Fe₅Hf (F4̄3m), uniaxially strained by +3.6% along [110], zero transverse strain by PBEsol (remark: without LO-TO splitting) → highest-frequency Γ mode without LO–TO splitting 399 cm⁻¹
AgIO3 (R3m) by LDA (remark: without LO-TO splitting) → highest-frequency Γ mode without LO–TO splitting 555 cm⁻¹
ZnCd₃S₃Te (P3m1), ε_biax = +1.5% in the (0001) plane by PET-OMat-S (machine-learned potential) (remark: without LO-TO splitting) → highest-frequency Γ mode without LO–TO splitting 298 cm⁻¹
stannite-type SnHgCu₂Te₄, +1.5% shear, axes [110] and [001] by PBEsol (remark: without LO-TO splitting) → highest-frequency Γ mode without LO–TO splitting 184 cm⁻¹
AlNbHf₂ (P4/mmm) by PBEsol (remark: without LO-TO splitting) → highest-frequency Γ mode without LO–TO splitting 298 cm⁻¹
ordered LiMg₀.₅Zn₀.₅ (Fm3̄m) by PET-OMAD-S (machine-learned potential) (remark: without LO-TO splitting) → highest-frequency Γ mode without LO–TO splitting 356 cm⁻¹
Mg2YAg3 (P4/mmm) by PET-MAD-S 1.6 (machine-learned potential) (remark: without LO-TO splitting) → highest-frequency Γ mode without LO–TO splitting 229 cm⁻¹
ZnNi₆W (P4/mmm), under biaxial strain of +2% in the (001) plane, other dimensions fixed by HSE06 (remark: without LO-TO splitting) → highest-frequency Γ mode without LO–TO splitting 263 cm⁻¹
Zn₂MnBa₂P₂O₂ (I4/mmm) by PET-OMat-S (machine-learned potential) (remark: without LO-TO splitting) → highest-frequency Γ mode without LO–TO splitting 445 cm⁻¹
WMoO6 (R3m), at 8 GPa by PBEsol (remark: without LO-TO splitting) → highest-frequency Γ mode without LO–TO splitting 1094 cm⁻¹
TlAgTe (P6̄m2) by PBEsol (remark: without LO-TO splitting) → highest-frequency Γ mode without LO–TO splitting 156 cm⁻¹
Ca₃SiO (Imma), ε_biax = +1% in the (001) plane by PBEsol (remark: without LO-TO splitting) → highest-frequency Γ mode without LO–TO splitting 383 cm⁻¹
InY₂La (Pmm2) by r2SCAN (remark: without LO-TO splitting) → highest-frequency Γ mode without LO–TO splitting 143 cm⁻¹
CsNa4CuO2Se (P4/mmm) by MACE-MPA-0 (machine-learned potential) (remark: without LO-TO splitting) → highest-frequency Γ mode without LO–TO splitting 634 cm⁻¹
AlZnLiSc (F4̄3m) by PET-OMAD-S (machine-learned potential) (remark: without LO-TO splitting) → highest-frequency Γ mode without LO–TO splitting 399 cm⁻¹
Al₄CO₄ (Cmc2₁) by HSE06 (remark: without LO-TO splitting) → highest-frequency Γ mode without LO–TO splitting 920 cm⁻¹